Calculations on the etch step (*O)2SiF2 + CF4(g) → (*O)SiF3 + *OCF3 (CF4 breaking the Si-O back bond) on low-quartz SiO2 (0001) surface covered with geminal silanols at 9.7 OH groups per nm² (1.44 nm² cell) with r2SCAN+rVV10 (remark: so low a frequency is only rough) yield a TS imaginary frequency (lower bound) of 124 cm^-1.